First-principles data

* ordered Mg$_{0.5}$Zn$_{0.5}$S (P-4m2): DFT (PBEsol) arithmetic mean of the Voigt and Reuss shear moduli 24.13 GPa, VRH Young's modulus 64.69 GPa, single-crystal elastic constant C11 109.7 GPa, single-crystal elastic constant C12 33.82 GPa, single-crystal elastic constant C13 57.88 GPa
* TiTaRu2 (P4/mmm): PET-OMat-S (machine-learned potential) arithmetic mean of the Voigt and Reuss shear moduli 73.68 GPa, VRH Young's modulus 199.3 GPa, single-crystal elastic constant C11 327.2 GPa, single-crystal elastic constant C12 153.7 GPa, single-crystal elastic constant C13 194.4 GPa, single-crystal elastic constant C33 288.6 GPa
* ordered CuGa$_{0.5}$Al$_{0.5}$O$_{2}$ (P-3m1): DFT (r2SCAN) arithmetic mean of the Voigt and Reuss shear moduli 76.28 GPa, VRH Young's modulus 200.7 GPa, single-crystal elastic constant C11 286.0 GPa, single-crystal elastic constant C12 88.25 GPa, single-crystal elastic constant C13 100.4 GPa
* Ti$_{2}$ZrN$_{3}$ (P2/m): PET-MAD-S 1.6 (machine-learned potential) arithmetic mean of the Voigt and Reuss shear moduli 145.8 GPa, VRH Young's modulus 364.3 GPa, Voigt-Reuss-Hill Poisson ratio ν$_{VRH}$ 0.249, longitudinal sound velocity v$_{l}$ (polycrystalline) 8.497 km s⁻¹, transverse sound velocity v$_{t}$ of the polycrystalline aggregate 4.912 km s⁻¹, Θ$_{D}$ (elastic) 741.7 K
* AlMoN$_{2}$ (P-3m1): PET-OMat-S (machine-learned potential) arithmetic mean of the Voigt and Reuss shear moduli 198.8 GPa, VRH Young's modulus 485.2 GPa, single-crystal elastic constant C11 528.9 GPa, single-crystal elastic constant C12 143.5 GPa, single-crystal elastic constant C13 140.5 GPa, single-crystal elastic constant C33 719.7 GPa
* MgGeO3 (R32): MACE-MPA-0 (machine-learned potential) arithmetic mean of the Voigt and Reuss shear moduli 92.53 GPa, VRH Young's modulus 233.9 GPa, single-crystal elastic constant C11 291.7 GPa, single-crystal elastic constant C12 117.5 GPa, single-crystal elastic constant C13 87.18 GPa, single-crystal elastic constant C33 317.2 GPa
* fcc magnesium: MEAM (force field) arithmetic mean of the Voigt and Reuss shear moduli 18.29 GPa, VRH Young's modulus 47.06 GPa, relative total energy (R-3m phase taken as zero) 5.48 meV per atom, Voigt-Reuss-Hill Poisson ratio ν$_{VRH}$ 0.287, longitudinal sound velocity v$_{l}$ (polycrystalline) 5.928 km s⁻¹, transverse sound velocity v$_{t}$ of the polycrystalline aggregate 3.242 km s⁻¹ [observed: Mg (P63/mmc): shear modulus 17 GPa (approximate engineering value), Poisson's ratio 0.29 (>99% pure), transverse speed of sound 3163 m/s (293 K); Mg (hexagonal, P63/mmc): Young's modulus 45 GPa; Mg (phase not stated): longitudinal speed of sound 5.77 km/s (polycrystal, drawn and annealed)]
* SbB5N6 (P3m1): MACE-MPA-0 (machine-learned potential) arithmetic mean of the Voigt and Reuss shear moduli 115.6 GPa, VRH Young's modulus 306.1 GPa, single-crystal elastic constant C11 620.6 GPa, single-crystal elastic constant C12 161.3 GPa, single-crystal elastic constant C13 137.2 GPa, single-crystal elastic constant C33 504.5 GPa
* ordered Hg$_{0.8}$Cd$_{0.2}$Se$_{0.2}$Te$_{0.8}$ (R3m): Stillinger-Weber (force field) arithmetic mean of the Voigt and Reuss shear moduli 16.14 GPa, VRH Young's modulus 43.14 GPa, single-crystal elastic constant C11 67.89 GPa, single-crystal elastic constant C12 33.54 GPa, single-crystal elastic constant C13 30.84 GPa, single-crystal elastic constant C33 69.65 GPa
* Ti$_{2}$ZrMoSi$_{4}$ (C2/m): MACE-MPA-0 (machine-learned potential) arithmetic mean of the Voigt and Reuss shear moduli 57.02 GPa, VRH Young's modulus 150.6 GPa, Voigt-Reuss-Hill Poisson ratio ν$_{VRH}$ 0.320, longitudinal sound velocity v$_{l}$ (polycrystalline) 6.475 km s⁻¹, transverse sound velocity v$_{t}$ of the polycrystalline aggregate 3.330 km s⁻¹, Θ$_{D}$ (elastic) 441.0 K
* Ca$_{2}$LaSiP (P4mm): SevenNet-0 (machine-learned potential) arithmetic mean of the Voigt and Reuss shear moduli 7.91 GPa, VRH Young's modulus 22.07 GPa, single-crystal elastic constant C11 53.76 GPa, single-crystal elastic constant C12 16.48 GPa, single-crystal elastic constant C13 32.57 GPa, single-crystal elastic constant C33 48.69 GPa
* Sn2GeSi5 (R3m): PET-OMat-S (machine-learned potential) arithmetic mean of the Voigt and Reuss shear moduli 40.34 GPa, VRH Young's modulus 100.1 GPa
* TaW$_{5}$ (Cmmm): SevenNet-l3i5 (machine-learned potential) arithmetic mean of the Voigt and Reuss shear moduli 84.39 GPa, VRH Young's modulus 231.8 GPa
* Ga$_{3}$NPAs (P3m1): PET-MAD-S 1.6 (machine-learned potential) arithmetic mean of the Voigt and Reuss shear moduli 48.93 GPa, VRH Young's modulus 124.8 GPa, single-crystal elastic constant C11 154.7 GPa, single-crystal elastic constant C12 62.89 GPa, single-crystal elastic constant C13 49.08 GPa, single-crystal elastic constant C33 203.4 GPa
* ordered AlP$_{0.25}$As$_{0.75}$ (I-42m): GFN1-xTB (tight binding) arithmetic mean of the Voigt and Reuss shear moduli 30.71 GPa, VRH Young's modulus 80.13 GPa, single-crystal elastic constant C11 94.72 GPa, single-crystal elastic constant C12 55.17 GPa, single-crystal elastic constant C13 55.51 GPa, single-crystal elastic constant C33 93.69 GPa
* MgCdO2 (P3m1), on the lattice of MgZnO2: MACE-MPA-0 (machine-learned potential) arithmetic mean of the Voigt and Reuss shear moduli 13.07 GPa, VRH Young's modulus 38.39 GPa, single-crystal elastic constant C11 214.6 GPa, single-crystal elastic constant C12 188.6 GPa, single-crystal elastic constant C13 197.8 GPa, single-crystal elastic constant C33 240.8 GPa